Calculated properties

[rev-vdW-DF2] bare β-Ga2O3(010), ordered monolayer of the amine C12H27N (R-NH2 → RNH2*, R = dodecyl), 1.46 molecules per nm², 1 per cell (remark: this kind of calculation missed its lab check; such tilts were far too large): chain tilt θt away from the perpendicular to the surface = 87 °
[B3LYP-D4/C-PCM] the aqueous cleavage of the Si-O bond of Si(OSiH3)(OH)F-OSiH3 (a cluster model of SiO2) by OH⁻ with N(CH3)4⁺, 3 further explicit waters, etchant at 1 mol/L, its parts already together, associative path (remark: this method missed its lab check): Gibbs free energy increase at 25 °C between the two points that define the ωB97M-V barrier = 73.7 kJ mol⁻¹
[DD-r2SCAN] AlN, substitutional K on the Al site (K_Al), net spin 0 μB at charge 0 and 1 μB at charge -1 (remark: the spin is unsure; may be a broken-symmetry spin state; such values missed their lab check): vertical photoluminescence energy for electron capture at charge 0 = 3.50 eV, vertical absorption energy for exciting an electron from the defect at charge -1 to the conduction band = 5.33 eV, vertical luminescence energy for valence-band hole capture, initial defect charge -1 = 1.32 eV, vertical absorption energy for exciting a valence band electron to the defect at charge 0 = 3.15 eV
[LAK on r2SCAN geometries] amorphous In2O3, In atom (neighbours O at 2.12, 2.14, 2.18, 2.21, 2.22 and 2.29 Å; nearest metal In at 3.00 Å; 4.63 Å from the defect) at an O vacancy with one H 3.3 Å away (charge 0; as H on metal; the missing O was bonded to 3 In; the metals nearest to the vacant site are In at 1.6 Å, In at 2.1 Å, In at 2.4 Å, In at 3.1 Å and In at 3.8 Å) (remark: a learned potential made the glass; this form is never the stable one in HSE06): s-projected atomic spin population (PAW sphere) = 0.003 electrons, p-orbital spin population in the atom's PAW sphere = 0.003 electrons, local d spin magnetization in the PAW sphere = 0.002 electrons
[r2SCAN+rVV10] clean Cu2O(111), surface Cu atom (bonded to O, and to Br of the adsorbate; 0.6 Å below the adsorbate-free surface's top heavy atom) beside reacted HBr (split into Br (on Cu) and H (on O)), coverage 0.81 per nm² (remark: another termination may be more stable; the surface is metastable, as it has a lower form; includes a rearrangement of the slab; other products may be lower): interatomic distance between bonded Cu and O atoms = 1.86 Å, Cu(surface)-Br(adsorbate) bond distance = 2.23 Å
[DD-RSH-CAM] 2H-WS2 (P63/mmc), Au on W's site (remark: spin-orbit coupling matters here, and is left out; less sure for a partly filled d or f shell; a charge may not be stable): charge-state transition level (+/0) referenced to the VBM = 0.24 eV, donor ionization energy (+/0) = 1.38 eV
[DFT-r2SCAN] hexagonal AlTi2N (P63/mmc), MAX-phase structure, in tension along [0001], other stresses relaxed: dilatation at 15% applied strain in tension = 10.8 %, dilatation at 17.5% applied strain in tension = 12.8 %, dilatation at 20% applied strain in tension = 15.1 %, dilatation at 22.5% applied strain in tension = 17.3 %, dilatation at 25% applied strain in tension = 19.7 %
[DFT-HSE06] ferroelectric orthorhombic HfO2, substitutional Sc on the Hf site adjacent to substitutional Al on the Hf site (Sc_Hf–Al_Hf), charge -1, spin 1/2, about C1 symmetry, nucleus: Hf with 7 O at 2.06 to 2.33 Å, 3.61 Å from the atom with the most spin (remark: this charge is never the stable one; the electron may be partly the host's own; the isotropic part lacks core polarization): ¹⁷⁷Hf Fermi contact hyperfine interaction = -3.40 MHz, ¹⁷⁷Hf anisotropic hyperfine parameter b (A∥ = a + 2b) = 0.28 MHz
[r2SCAN-D4/SMD//B3LYP-D4] aqueous cleavage of the Ge-O bond of Ge(GeH3)2(OH)-OGeH3 (a cluster model of germanium's native oxide) by acid hydrolysis with H3O⁺, 3 further explicit waters, etchant at 1 mol/L, associative path (remark: this method missed its lab check): effective activation Gibbs energy at 25 °C (maximum rise above the lowest preceding minimum, reactants included) = 35.6 kJ mol⁻¹, log10 of the Eyring rate constant per bond (s⁻¹) at 25 °C and 1 M etchant = 6.6
[DFT-r2SCAN] Ta4N3 (I4/mmm), La on Ta's site, vacancy-ordered rock-salt structure, the lowest of the inequivalent sites (remark: not checked against measurements; the ideal crystal is unstable in this method): La impurity formation energy, referenced to bulk La and bulk Ta = 1.53 eV
[TASK on r2SCAN+rVV10 geometries] wurtzite Al0.67Sc0.33N(0001) capacitor with short-circuited W(110) electrodes, 8 cation planes thick, ordered alloy with zigzag chains of the rarer cation, bcc W strained to fit the film, abrupt single-domain model, with 1/3 N added for each outermost cation at its top interface, polarized away from the top interface (remark: not checked against measurements): change in electron barrier height at the top interface relative to the stoichiometric interface = 0.32 eV
[DFT-r2SCAN] interstitial Ni atom in amorphous hydrogenated silicon carbonitride, a-SiCN:H, containing 21 at.% H, charge +1, mean over cells (remark: the glass is a bond-switching model; the guest binds to a flaw of the glass in some cells): Bader charge of Ni in the initial state of the migration = 0.32 e, total magnetization at the starting point of the migration path = 1 μ_B, nearest-neighbour distance of Ni in the initial state of migration = 1.76 Å, strain energy of the glass in the initial state of migration = 1.10 eV
[BEEF-vdW on rev-vdW-DF2 geometries] bare wurtzite ZnO(10-10), ordered monolayer of the phosphonic acid C11H26NO3P (R-PO(OH)2 → RPO3H* + H*, R = 11-aminoundecyl, H* on a surface anion) (remark: not checked against measurements; a small difference, which magnifies errors; at one density or more, protons moved, so the layer isn't quite the equation's product): incremental reaction energy per added molecule (2.39 → 2.98 nm⁻², negative if exothermic) = -3.6 eV
[transition-state theory on r2SCAN+rVV10 with PBEsol's prefactor] single Au adatom on the Hf(0001) surface (remark: this method missed its lab check on barriers; the program warned about an electronic state; the slab's magnetism may be an artefact): single-path hopping rate in the most favorable direction at 25 °C = 1.5e+08 s⁻¹, single-path hopping rate in the most favorable direction at 100 °C = 9.2e+08 s⁻¹, single-path hopping rate in the most favorable direction at 250 °C = 7.5e+09 s⁻¹, single-path hopping rate in the most favorable direction at 400 °C = 2.4e+10 s⁻¹
[DD-PBE0] an O vacancy holding one H in amorphous In-W oxide (In:W = 14:1), mean over sites (remark: a learned potential made the glass; not checked against measurements; only 4 of 12 sites gave a value): reaction energy (eV/H) for vacancy filling from gaseous H2, empty q = 0, filled q = +1, Fermi level pinned at the CBM, negative = favorable = -0.48 eV
[HISS] hafnon (HfSiO4), substitutional vanadium on the Hf site, net spin 2 μB at charge -1 and 3 μB at charge -2: offset ΔQ of the potential energy curve minima for charge states -1 and -2 = 2.38 amu^½ Å, maximum displacement of any atom between the q = -1 and q = -2 geometries = 0.27 Å
[DFT-PBEsol] P_Si substitutional defect at the coincidence-site interface of B20-type CoSi(001) and N-terminated TiN(111), one solute atom per 1.15 nm², matched at 6:15 surface cells, rotated by 0°, TiN strained by 1.5% and -2.4% (remark: not checked against measurements; an idealized interface, with no sites tried inside the TiN; the interface was relaxed in a higher electronic state): impurity segregation energy at the most favourable site with respect to a substitutional lattice site in bulk CoSi (negative = exothermic) = -0.43 eV
[DFT-r2SCAN] cubic Si (Fd-3m), Ag on Si's site at the Lomer edge dislocation, Burgers vector 1/2⟨110⟩, line along ⟨110⟩, glide plane (001), core structure: 5/7 ring, one defect per 15.4 Å of line (remark: the crystal between the cell's cores is strongly sheared): nearest-neighbor distance of Ag in bulk, q = 0 = 2.46 Å, Lowdin charge of Ag, bulk defect in charge state 0 = 0.69 e, m_Hirshfeld(Ag) in the bulk, q = 0 = 0.48 μ_B, relaxation volume Ω_rel in the bulk for charge state 0 = 4.9 Å³
[r2SCAN on HSE06 geometries] 4H-SiC, substitutional Os on the Si site (Os_Si), 4H polytype, charge +1, spin 1/2, on the quasi-cubic site of Si, about Cs symmetry, nucleus: C with 4 Si at 1.87 to 1.89 Å, 4.38 Å from the atom with the most spin, mean of 2 alike (remark: in a test radical the isotropic part was over 25% off the all-electron value): isotropic HFCC for ¹³C = 2.88 MHz, axial component b of the carbon-13 hyperfine tensor (A∥ = a + 2b) = 1.00 MHz
[LAK on r2SCAN geometries] amorphous ternary oxide containing indium and zinc in a mole ratio of 1 to 2, Zn atom (bonded to 5 O at 2.00 to 2.22 Å), defect-free, quenched sample 7 (remark: such values missed their lab check; a learned potential made the glass): ⁶⁷Zn C_Q = 10.7 MHz
[DFT-HSE06] InAl3P4 (P-43m), B on P's site, an ordered alloy: dNN(B–Al) at q = -2 = 2.08 Å, B dopant offset from the lattice site at q = -2 = 0.03 Å
[rev-vdW-DF2] reaction MoCp(CO)2(NO)* → Mo(cyclo[CCHCHCHCH])(CO)2(NO)* + H* on Mo(110) precovered with 9.1 CO per nm², 1.75 nm² cell (remark: this method missed its lab check on clean surfaces' barriers; the barrier may be too high, as the path starts above the reactants' lowest state; the layer rearranges into a higher form than its reference, and a lower one may exist): transition-state energy relative to that on the clean surface, both referenced to the gas phase = 1.83 eV
[r2SCAN-D4//ωB97X-D3(BJ)] product complex of the gas-phase protolysis MoHCp(CO)3 + HI → MoHI(CO)3 + CpH, singlet (remark: not checked against measurements): H(298 K) − ΣH(free reactants, 298 K) = 33.7 kJ mol⁻¹
[ωB97M-V on a saddle from the learned potential OrbMol-v2] gas-phase reaction IrF6 + H2O2 → Ir(OOH)F5 + HF (remark: not checked against measurements; DFT didn't confirm this saddle; strong spin-orbit coupling is left out): E_elec(TS) − E_elec(separated reactants) on the doublet surface = 70.4 kJ mol⁻¹